With r2SCAN+U, we obtain for RbMoF4 (P21/c, monoclinic) a conduction-band effective mass of 1.40 m_0. Calculations on Li3NdSb2 (P-3m1) with r²SCAN yield an avg. Bader charge (Li) of 0.86 e, an avg. Bader charge (Nd) of 1.61 e and an avg. Bader charge (Sb) of -2.10 e. With r²SCAN, we obtain for NaLaOsH6 (F-43m, cubic) a volume per atom of 11 Å³/atom. With r²SCAN, we obtain for LaScPt (P4/nmm, tetragonal) a Sc–Pt nearest-neighbor distance of 2.73 Å and a La–Pt nearest-neighbor distance of 2.84 Å. With r2SCAN+rVV10, we obtain for Hf2PSe2 (R-3m, rhombohedral) a DOS at the Fermi level (SOC included) of 0.25 per eV per atom. Calculations on BaLaCuCoO5 (P4mm, tetragonal) with r2SCAN+U yield a heat of formation of -2.3 eV atom⁻¹. With r²SCAN, we obtain for Ca3NiIn3Ge2 (P-62m) an ε_2 at 3 eV excluding the intraband (Drude) term of 16 and an ε_2 at 5 eV excluding the intraband (Drude) term of 5.4. Calculations on TiRu5Ga4 (P4/mmm, tetragonal) with r²SCAN yield an optical dielectric constant (real part, 633 nm) of 6.1 and an imaginary part of the relative permittivity at 633 nm of 11. With r2SCAN+rVV10, we obtain for C19H31ClN2O (P1, triclinic) an electric field gradient V_zz at O of -15.0 ×10²¹ V/m², an O-site field-gradient asymmetry parameter of 0.23, an O NQCC (absolute value) of 9.29 MHz, a position of the highest-frequency peak in the oxygen NQR spectrum of 2.76 MHz, an electric field gradient V_zz at Cl of 2.26 ×10²¹ V/m² and a Cl-site field-gradient asymmetry parameter of 0.98. Calculations on TiNi5Ga2 (I4/mmm, tetragonal) with r²SCAN yield a stiffness matrix element C11 of 276 GPa, a stiffness matrix element C12 of 139 GPa, a stiffness matrix element C13 of 165 GPa, a stiffness matrix element C33 of 250 GPa, a stiffness matrix element C44 of 124 GPa and a stiffness matrix element C66 of 113 GPa. With r²SCAN, we obtain for In4Ga5Sn2 (P2/m, monoclinic) an In 5s orbital occupancy per atom of 1.2, an In 5s-band center vs. E_F (occupied states) of -4.66 eV, an In 5p orbital occupancy per atom of 1.6, an In 5p-band center vs. E_F (occupied states) of -3.84 eV, a Ga 4s orbital occupancy per atom of 1.2 and a Ga 4s-band center vs. E_F (occupied states) of -5.77 eV. Calculations on Sr6In2N (Fm-3m) with r²SCAN yield an interstitial electron count per f.u. of 0.48. Calculations on C2H6AlF4N5 (Fdd2, orthorhombic) with r2SCAN+rVV10 shifted to the HSE06 gap yield a refractive index n (λ → ∞) of 1.56, a high-frequency dielectric constant of 2.44, a RI at 589 nm of 1.58, an optical birefringence (λ → ∞) of 0.184, an optical birefringence at 589 nm of 0.196 and a reciprocal dispersive power of 45. With r2SCAN+U+rVV10 shifted to the HSE06 gap, we obtain for CsMn2GeCl8 (P-3, trigonal) an ordinary index n_o at 589 nm (E ⊥ c) of 2.12 and a refractive index n_c at 589 nm of 2.57. With r2SCAN+rVV10 shifted to the HSE06 gap, we obtain for Pb2Se5 (P1) a n(589 nm) at 45° from the b axis of 3.58, a 589 nm refractive index along an indicatrix axis inclined at 15° to a of 4.63 and a refractive index n for 589 nm light polarised at 39° to the c axis of 4.83. Calculations on Rb3PaS8 (I-42m) with r2SCAN+rVV10 yield a conduction-band effective mass of 12.00 m_0. With r²SCAN, we obtain for Mn3CoRh12 (P4/mmm) a Co–Rh nearest-neighbor distance of 2.64 Å, a NN Rh–Rh separation of 2.64 Å and a Mn–Rh nearest-neighbor distance of 2.68 Å. With r²SCAN, we obtain for FeCu6Zn12 (R-3, rhombohedral) a volume per atom of 13 Å³/atom. Calculations on K3PtO2 (Pnnm) with r²SCAN yield a Pt–O nearest-neighbor distance of 1.94 Å and a K–O nearest-neighbor distance of 2.57 Å. Calculations on cesium tetrachlorocuprate(II) (Cs2CuCl4) (Pnma, orthorhombic) with r2SCAN+rVV10 yield a B_0 of 17 GPa. When it is measured, the bulk modulus is 15 GPa. Calculations on Ta6MoFe5 (Cmmm) with r²SCAN yield a density of states at the Fermi level of 0.68 per eV per atom. Calculations on PaBrCl3 (C2/m, monoclinic) with r2SCAN+rVV10 yield an electron effective mass for density of states calculations of 13 m_0, a N_c at 300 K of 1.1e+21 cm⁻³, an energy separation to the next conduction band of the same spin of 0.09 eV, a hole DOS effective mass of 24 m_0, an effective density of states in the valence band at 300 K of 2.9e+21 cm⁻³ and a spacing between the uppermost valence band and the next one of like spin of 1.86 eV. Calculations on ScMnAl5 (P4/mmm, tetragonal) with r²SCAN yield a Mn–Al nearest-neighbor distance of 2.50 Å, a NN Al–Al separation of 2.69 Å and a Sc–Al nearest-neighbor distance of 2.90 Å. With r²SCAN, we obtain for Ra3Yb4O9 (R32) an effective density of states in the valence band at 300 K of 7.7e+19 cm⁻³, a spacing between the uppermost valence band and the next one of like spin of 0.04 eV and an energy separation between the spin-up and spin-down valence-band maxima of 0.53 eV. With r2SCAN+rVV10, we obtain for Ag2HgSnTe4 (I-42m, tetragonal) an ε_2 at 3 eV excluding the intraband (Drude) term of 7.1 and an ε_2 at 5 eV excluding the intraband (Drude) term of 8.9. With r²SCAN, we obtain for BaAu (Fm-3m, cubic) a daylight transmittance of a 10 nm film of 75 % and a mean interband ε″ (800–2500 nm) of 14. With r²SCAN, we obtain for TmZn12 (I4/mmm, tetragonal) an ε_2 at 0.5 eV excluding the intraband (Drude) term of 60, an ε_2 at 0.75 eV excluding the intraband (Drude) term of 55, an ε_2 at 1 eV excluding the intraband (Drude) term of 49, an ε_2 at 1.25 eV excluding the intraband (Drude) term of 33, an ε_2 at 1.5 eV excluding the intraband (Drude) term of 31 and an ε_2 at 2 eV excluding the intraband (Drude) term of 35. With HSE, we obtain for rhenium hexachloride (ReCl6) (R-3, rhombohedral) a calculated minimum direct energy gap of 0.72 eV. With r2SCAN+rVV10, we obtain for KAs (P212121, orthorhombic) a pressure coefficient of the band gap dE_g/dP of 57.1 meV/GPa, a calculated ∂E_g/∂(ln V) of -1.14 eV, a calculated direct-gap volume deformation potential a_V of -1.14 eV and a B of 20.0 GPa. Calculations on Zr6VRu5 (Immm, orthorhombic) with r²SCAN yield a Drude plasma energy ħΩ_p of 3.23 eV, a Fermi velocity v_F (rms) of 4.53 ×10⁵ m/s, a ρ_0 × λ of 23.5 ×10⁻¹⁶ Ω m², a plasma frequency along the direction where it is lowest of 3.09 eV, a largest intraband plasma frequency of 3.47 eV and an electrical resistivity times electron mean free path (ρ·λ) for transport along the best axis of 21.2 ×10⁻¹⁶ Ω m². Calculations on Ca2AgSn3 (Cm) with r²SCAN yield a heat of formation of -0.5 eV atom⁻¹. With HSE, we obtain for C5H5N3O (P21/c, monoclinic) a calculated band gap E_g of 4.2 eV.